compound & space group & theory & static permittivity entered in the AMSET transport calculation & effective polar optical phonon energy [meV] \\
\hline
CsGaP$_{2}$ & Cmme, orthorhombic & phonons at Γ and the response to a field (r2SCAN) & 10.5 & 16 \\